DFT results

formula & system & functional & remark & ε(+2/+1) − E$_{VBM}$ of bixbyite In$_2$O$_3$ [eV] \\
\hline
near-interface In vacancy with 2 incorporated H atoms in an amorphous Al$_2$O$_3$/bixbyite In$_2$O$_3$(001) stack & 3.7 Å past interface 1 into the bixbyite In$_2$O$_3$ & TASK & one site in one model; a metastable level in HSE06; the same calculation in HSE06 missed its lab check & 0.26 \\